Computed values

| crystal | case | method | remark | surface stress along the 6.08 Å cell edge (tensile positive) [N/m] | in-plane surface stress normal to the 6.08 Å lattice vector (positive = tensile) [N/m] | shear surface stress along the 6.08 Å cell edge (absolute value) [N/m] |
|---|---|---|---|---|---|---|
| freestanding 6-cation-layer ($\bar{2}$01) slab cleaved from bulk C2/m β-Ga$_2$O$_3$ | hkl for a 12.2 × 3.0 × 5.8 Å cell, 2×1 in-plane cell, +2 H$_2$O per face per 45 Å² | r2SCAN+rVV10 | not checked against measurements | 0.16 | 0.43 | 0.01 |